First-principles data

r2SCAN predicts that cleavage through a sheet of P on Si sites in the (111) plane of silicon [Fd-3m] (P at the cleaved surface after relaxation, P areal density 3.9 nm⁻², i.e. 1 per 2 in-plane primitive cells, uncharged cell, interlayer spacing 2.36 Å at the cut) (remark: may depend on the slab's thickness; may be a surface state) has an ionisation potential of the surface with P (vacuum level minus highest occupied level) of 5.27 eV. r2SCAN predicts that the (111) facet of cadmium sulfide [F-43m] (stepped slab, thickness 20.4 Å, in-plane cell 8.31 Å × 8.31 Å, cell angle 60°) (remark: may depend on the slab's thickness; may be a surface state) has a smaller of the 2 distinct ionization energies of 5.35 eV and an IP (maximum of 2 distinct values) of 5.62 eV. r2SCAN predicts that the (100) facet of barium stannate [Pm-3m] (cubic perovskite structure, 16.5 Å slab, relaxed in the 1×1 cell, cut between atomic planes 2.07 Å apart, with Ba and O outermost on one side and Sn and O on the other) (remark: may depend on the slab's thickness; may be a surface state) has a depth of the highest occupied level below E_vac on the side terminated by Ba and O of 3.72 eV and a depth of the highest occupied level below E_vac on the side terminated by Sn and O of 5.68 eV.